the reaction HCl* → Cl* + H* on Co/Si-terminated CoSi(100) was studied in rev-vdW-DF2, where its Cl-H distance in the transition state (breaking bond) equals 1.53 Å, its magnitude of the transition state's imaginary frequency (rigid slab) equals 244 cm-1, its net Bader charge on the adsorbate in the transition state equals -0.24 e and its zero-point correction to the forward barrier equals -0.10 eV.

Within rev-vdW-DF2, HCl* → Cl* + H* on O-precovered Ir(111) (5.8 O/nm²) (1.03 nm² cell) is found to have a Cl-H distance in the transition state (breaking bond) of 1.45 Å, a magnitude of the transition state's imaginary frequency (rigid slab) of 371 cm-1, a net Bader charge on the adsorbate in the transition state of 0.01 e and a zero-point correction to the forward barrier of -0.10 eV.

Within rev-vdW-DF2, the reaction HCl* → Cl* + H* on Si-terminated CoSi2(111) precovered with 2.0 Co(Cp) per nm² (1.49 nm² cell) (remark: the barrier may be too low, as DFT didn't follow the whole path) is found to have a Cl-H distance in the transition state (breaking bond) of 1.66 Å, a magnitude of the transition state's imaginary frequency (rigid slab) of 495 cm-1, a net Bader charge on the adsorbate in the transition state of -0.47 e and a zero-point correction to the forward barrier of -0.09 eV.

dissociation of adsorbed HCl into Cl* and H* on Mo(110) at a Cl precoverage of 8.0 nm⁻² (1.12 nm² cell) was studied in rev-vdW-DF2 (remark: the layer rearranges into a higher form than its reference, and a lower one may exist; the saddle is mainly another motion than the bond's breaking), where its Cl-H distance in the transition state (breaking bond) equals 1.33 Å, its magnitude of the transition state's imaginary frequency (rigid slab) equals 285 cm-1, its net Bader charge on the adsorbate in the transition state equals -0.02 e and its zero-point correction to the forward barrier equals -0.02 eV.

dissociation of adsorbed HCl into Cl* and H* on Ru(0001) at a Cl precoverage of 7.9 nm⁻² (1.02 nm² cell) was studied in rev-vdW-DF2, where its Cl-H distance in the transition state (breaking bond) equals 1.47 Å, its magnitude of the transition state's imaginary frequency (rigid slab) equals 420 cm-1, its net Bader charge on the adsorbate in the transition state equals -0.11 e and its zero-point correction to the forward barrier equals -0.10 eV.

Within rev-vdW-DF2, the reaction HCl* → Cl* + H* on Al/Sc-terminated Al3Sc(111) precovered with 8.6 Cl per nm² (1.16 nm² cell) is found to have a Cl-H distance in the transition state (breaking bond) of 1.48 Å, a magnitude of the transition state's imaginary frequency (rigid slab) of 186 cm-1, a net Bader charge on the adsorbate in the transition state of -0.39 e and a zero-point correction to the forward barrier of -0.08 eV.

the surface reaction HCl* → Cl* + H* on the Si-terminated MnP-type RhSi(011) surface (axes b < a < c) was studied in rev-vdW-DF2, where its Cl-H distance in the transition state (breaking bond) equals 1.41 Å, its magnitude of the transition state's imaginary frequency (rigid slab) equals 112 cm-1, its net Bader charge on the adsorbate in the transition state equals -0.12 e and its zero-point correction to the forward barrier equals -0.04 eV.

Within rev-vdW-DF2, the surface step HCl* + O* → OH* + Cl* over Al/Co-terminated CoAl(110) is found to have a Cl-H distance in the transition state (breaking bond) of 1.32 Å, a H-O distance in the transition state (forming bond) of 2.16 Å, a magnitude of the transition state's imaginary frequency (rigid slab) of 81 cm-1, a net Bader charge on the adsorbate in the transition state of -1.49 e and a zero-point correction to the forward barrier of 0.02 eV.